Calculated properties

r2SCAN shifted to the HSE06 gap gives MgBiLiO₄ in Imma a n∞ of 1.96, a high-frequency dielectric constant ε∞ of 3.86, an index of refraction at 589 nm of 2.05, a static electronic birefringence of 0.168, a double refraction for 589 nm light of 0.181 and a direct absorption edge (α = 1 μm⁻¹) of 2.76 eV.

r2SCAN+U shifted to the HSE06 gap predicts that TiULaO₆ in P3̄1c has a n∞ of 2.08, a high-frequency dielectric constant ε∞ of 4.33, an index of refraction at 589 nm of 2.14, a static electronic birefringence of 0.150, a double refraction for 589 nm light of 0.167 and an Abbe's number of 27.

r2SCAN shifted to the HSE06 gap gives LiGaS₂O₈ in C2/m a n∞ of 1.64, a high-frequency dielectric constant ε∞ of 2.71, an index of refraction at 589 nm of 1.66, a static electronic birefringence of 0.024, a double refraction for 589 nm light of 0.025 and an Abbe's number of 78.

r2SCAN+rVV10 shifted to the HSE06 gap predicts that LiAl₂O₆H₆Br layered double hydroxide has a n∞ of 1.57, a high-frequency dielectric constant ε∞ of 2.47, an index of refraction at 589 nm of 1.59, a static electronic birefringence of 0.056, a double refraction for 589 nm light of 0.057 and an Abbe's number of 53.